[r²SCAN] PdCrW2O8 (palladium chromium tungsten oxide) (Cmmm, #65), (010) face: surface energy = 0.43 J/m2
[r²SCAN] ordered MgGa2SiAs3.875P0.125 (Cm, #8), (221) face: surface energy = 0.73 J/m2
[r2SCAN+rVV10] KSb2Se4 (P-1, #2), (110) face: surface energy = 0.31 J/m2
[r²SCAN] HgCd4Te5 (R3m), (11-20) surface: surface energy = 0.25 J/m2